First-principles data

gaseous SeOF3 (name: trifluorooxoselenium) was studied in ωB97M-V//ωB97X-D3(BJ), where its F 2p character of the vertically ionized orbital equals 41 % and its O 2p character of the vertically ionized orbital equals 21 %.
Within rev-vdW-DF2, bond scission in adsorbed SiClCH3 yielding SiCH3* + Cl* on the Si/Ti-terminated (131) plane of the C54 polymorph of TiSi2 (Miller indices for a < b < c) (remark: this method missed its lab check) is found to have a reaction barrier measured from the adsorbed reactant of 0.05 eV.
Within r2SCAN, cubic tantalum metal (Ta) (space group Im-3m) (in shear on (123) along [-1-11], other stresses relaxed) is found to have a lowest phonon frequency at 10.5% shear strain (small-supercell wavevectors, translational modes excluded, negative if imaginary) of 1.25 THz and a lowest phonon frequency at 14% shear strain (small-supercell wavevectors, translational modes excluded, negative if imaginary) of 0.69 THz.
Li-doped rocksalt ZnO with 8.33% cation substitution and charge-compensating vacancies on 4.17% of the oxygen sites (stress-free, one quasi-random Zn44Li4O46 cell) was studied in HSE06 on r²SCAN+rVV10 geometries (remark: this method missed its lab check), where its calculated bandgap energy (counting any defect levels) equals 2.36 eV.